- TiVO4 (Pc, no. 7): r2SCAN (remark: doubtful: it includes the strain energy of another functional's geometry) enthalpy of formation -3.0 eV/atom
- GaAl2AsSb2 (Pm, no. 6): PBEsol (remark: doubtful: it includes the strain energy of another functional's geometry) enthalpy of formation -0.2 eV/atom
- CuCd2Al (Pm, no. 6): PBEsol enthalpy of formation 0.0 eV/atom
- HgSnSTe (P4/mmm, no. 123): PBE enthalpy of formation -0.1 eV/atom